At the r2SCAN+rVV10 level, C7H6BFO3 (No. 2) shows an electric field gradient Vzz at B of 2.95 ×10²¹ V/m², a B quadrupolar asymmetry parameter ηQ of 0.21, a magnitude of the B quadrupole coupling constant of 2.89 MHz, a highest B NQR frequency of 1.46 MHz, an electric field gradient Vzz at F of 27.2 ×10²¹ V/m² and a F quadrupolar asymmetry parameter ηQ of 0.20.
At the r2SCAN+rVV10 level, C6H16BrN (P21) shows an electric field gradient Vzz at N of 1.87 ×10²¹ V/m², a N quadrupolar asymmetry parameter ηQ of 0.85, a magnitude of the N quadrupole coupling constant of 0.926 MHz, a highest N NQR frequency of 0.892 MHz, an electric field gradient Vzz at Br of -4.75 ×10²¹ V/m² and a Br quadrupolar asymmetry parameter ηQ of 0.42.